Q: What does PBEsol give for MgScTiCSn in Pmmm (remark: without LO-TO splitting)?
A: The top zone-centre optical mode is 613 cm^-1.

Q: What does rVV10 give for TiIrCdAl in F-43m (remark: without LO-TO splitting)?
A: The top zone-centre optical mode is 253 cm^-1.

Q: What does r2SCAN+D3(BJ)-ATM give for Mg2SO in Cmmm (+5.4% shear strain between [010] and [100]) (remark: without LO-TO splitting)?
A: The top zone-centre optical mode is 555 cm^-1.

Task: estimate the r2SCAN result for rhombohedral Pb2Zn3S3Se2 in R3m (same cell size and shape as Hg2Zn3S3Se2) (remark: without LO-TO splitting).
Answer: top zone-centre optical mode 330 cm^-1